Computed values

## (Zn, Si)-codoped GaN in the rocksalt structure (4.17% and 4.17% of cation sites, respectively), fully relaxed Ga44Zn2Si2N48 supercell, one special quasi-random structure
HSE06 on r2SCAN+rVV10 geometries results
remark: not checked against measurements
highest filled level relative to the wurtzite phase's (aligned at the anions): 0.19 eV
lowest empty level relative to the wurtzite phase's (aligned at the anions): -1.21 eV

## rs-Al0.83Sc0.17N with 12.5 cation% Lu, fully relaxed Al34Sc8Lu6N48 supercell, one special quasi-random structure
HSE06 on r2SCAN+rVV10 geometries results
remark: not checked against measurements
highest filled level relative to the wurtzite phase's (aligned at the anions): 1.32 eV
lowest empty level relative to the wurtzite phase's (aligned at the anions): -0.98 eV